DFT results

compound & space group & theory & result \\
\hline
V$_3$CoO$_8$ & #1 & r2SCAN+U & hole effective mass at 4° from the a axis 1.9 mₑ; hole effective mass at 21° from the b axis 21 mₑ \\
CrK$_2$RbF$_8$ & #10 & r2SCAN+U & hole mass 15° off [10−1] 28 mₑ; hole effective mass along b 34 mₑ; hole mass 13° off [101] 44 mₑ \\
MoSr$_3$NaO$_6$ & #15 & r2SCAN+U & m$_h$ at 13° to the (100) plane normal 5.9 mₑ; hole effective mass along b 8.0 mₑ; effective hole mass along a direction tilted 13° from the c axis 9.4 mₑ \\
Ag$_6$CaF$_{12}$ & #2 & DFT (r2SCAN) & hole effective mass at 14° from the b axis 4.9 mₑ; m$_h$ at 18° to the (100) plane normal 18 mₑ; hole eff. mass (3° from ab-plane normal) 46 mₑ \\
OsLa$_6$Cl$_{11}$ & #12 & r2SCAN+rVV10 & effective hole mass along a direction tilted 3° from the c axis 2.0 mₑ; m$_h$ at 3° to the (100) plane normal 26 mₑ \\
GeV$_4$S$_8$ & #119 & DFT (r2SCAN) & in-plane (ab) hole effective mass 4.6 mₑ; c-axis hole mass m$_h$,c 3.4 mₑ \\
CrNa$_2$RbF$_8$ & #2 & r2SCAN+U & hole effective mass along b 5.2 mₑ; hole effective mass at 22° from the a axis 18 mₑ; hole eff. mass (19° from ab-plane normal) 45 mₑ \\
CoEuF$_6$ & #2 & r2SCAN+U & hole effective mass along [1−1−1] 14 mₑ \\
VMgO$_3$ & #2 & r2SCAN+U & hole mass 26° off [10−1] 5.6 mₑ; hole effective mass at 20° from the b axis 7.9 mₑ; hole mass 12° off [1−11] 24 mₑ \\
Ni(CO3)(O2) & P1 & r2SCAN+U+rVV10 & hole effective mass at 2° from the b axis 1.6 mₑ; m*$_h$,a 9.6 mₑ \\
NiHg$_2$Tl$_2$Cl$_8$ & #12 & r2SCAN+U+rVV10 & hole effective mass along b 4.1 mₑ; hole mass 12° off [10−1] 4.9 mₑ; hole effective mass along [101] 7.0 mₑ \\
TiF2 & Pc & r2SCAN+U+rVV10 & c-axis hole mass m$_h$,c 1.7 mₑ; hole effective mass along b 4.5 mₑ \\
Cu2MnBr8 & P-1 & r2SCAN+U+rVV10 & hole mass 19° off [1−10] 1.1 mₑ; hole eff. mass (16° from ab-plane normal) 12 mₑ; hole mass 19° off [110] 16 mₑ \\
Ca$_6$N$_3$Se & #11 & DFT (r2SCAN) & hole effective mass along b 2.5 mₑ; hole effective mass at 19° from the a axis 15 mₑ; hole eff. mass (19° from ab-plane normal) 24 mₑ \\
Ra2BiF8 & Imm2 & DFT (r2SCAN) & hole effective mass along b 7.8 mₑ; m*$_h$,a 32 mₑ; c-axis hole mass m$_h$,c 42 mₑ \\
FeCo$_3$MgO$_8$ & #12 & r2SCAN+U & hole effective mass along b 0.97 mₑ; effective hole mass along a direction tilted 2° from the c axis 5.6 mₑ \\